First-principles data

1. a free-standing (001) film of 6 cation layers cut from antipolar orthorhombic (Pbca) ZrO2, indexed on a 10.1 × 5.3 × 5.1 Å cell, bare, doped with 1 Sr for Zr and 1 O vacancy per 53 Å² cell, dopants in the middle layers: PBEsol on r²SCAN+rVV10 geometries (remark: not checked against measurements; the doped film is only metastable; includes a rearrangement of a face) solution energy (taking up rock-salt SrO and giving off monoclinic ZrO2) 0.599 eV per Sr, magnitude of the change on doping in the vacuum-level step 0.28 eV